Computed values

| Crystal | Space group | Case | Method | Remark | Result |
|---|---|---|---|---|---|
| ScMo3Fe8 | P3m1 | - | r²SCAN | doubtful | density of states N(E) averaged over approximately EF ± 0.4 eV 0.821 states/eV per atom; spin polarization near the Fermi level 12.19 %; highest spin magnetic moment among all atomic sites 2.750 μ_B |
| C4NbSi2W | P3m1, #156 | neutral W vacancy, cell size N_atoms = 32 | HSE06 | - | density of states N(E) averaged over approximately EF ± 0.4 eV 0.157 states/eV per atom |
| Al5Cr4 | I4/mmm, #139 | - | r²SCAN | - | density of states N(E) averaged over approximately EF ± 0.4 eV 0.642 states/eV per atom; spin polarization near the Fermi level 3.01 %; highest spin magnetic moment among all atomic sites 2.888 μ_B |
| InMg5Zn2 | Fmmm, #69 | neutral Mg vacancy (4-fold site), cell size N_atoms = 32 | HSE06 | - | density of states N(E) averaged over approximately EF ± 0.4 eV 0.329 states/eV per atom |
| AlAs2Ga7N6 | P3m1, #156 | Si incorporated on the Ga sublattice (site 4 of 7), 1/21 substitution | HSE06 | - | density of states N(E) averaged over approximately EF ± 0.4 eV 0.092 states/eV per atom |
| Nb3Zn | Pm-3n, #223 | neutral C interstitial, cell size N_atoms = 32 | r2SCAN+SOC | - | density of states N(E) averaged over approximately EF ± 0.4 eV 0.986 states/eV per atom |
| WGe2 (tungsten digermanide) | I4/mmm, #139 | Ti incorporated on the W sublattice, 1/9 substitution | r²SCAN | - | density of states N(E) averaged over approximately EF ± 0.4 eV 0.271 states/eV per atom |
| Co2Fe6NiPd3 | P4mm, #99 | - | MS0 | - | density of states N(E) averaged over approximately EF ± 0.4 eV 0.603 states/eV per atom; spin polarization near the Fermi level -53.48 %; highest spin magnetic moment among all atomic sites 3.119 μ_B |
| MgHfCuZn | F-43m | neutral Hf-on-Cu antisite, 32-atom cell | HSE06 | - | density of states N(E) averaged over approximately EF ± 0.4 eV 0.351 states/eV per atom |
| CaIn9La2 | P4/mmm, #123 | - | HSE06 | - | density of states N(E) averaged over approximately EF ± 0.4 eV 0.431 states/eV per atom |
| Cr3Nb2Si | P63/mmc, #194 | - | rSCAN | - | density of states N(E) averaged over approximately EF ± 0.4 eV 0.540 states/eV per atom |
| D011 nickel trialuminide | - | - | BEEF-vdW | - | density of states N(E) averaged over approximately EF ± 0.4 eV 0.288 states/eV per atom |
| Pd4V3 | P6/mmm, #191 | neutral vanadium vacancy, cell size N_atoms = 28 | HSE06 | - | density of states N(E) averaged over approximately EF ± 0.4 eV 0.692 states/eV per atom |
| Sr2AuIn7 | P4mm | - | r2SCAN+rVV10 | - | density of states N(E) averaged over approximately EF ± 0.4 eV 0.282 states/eV per atom |
| AuCa4Ga3 | Pmm2, #25 | neutral Ca vacancy (next to 2 Au and 5 Ga), cell size N_atoms = 32 | HISS | - | density of states N(E) averaged over approximately EF ± 0.4 eV 0.502 states/eV per atom |
| Ag6O8Te | R-3, #148 | - | mBEEF | - | density of states N(E) averaged over approximately EF ± 0.4 eV 0.370 states/eV per atom |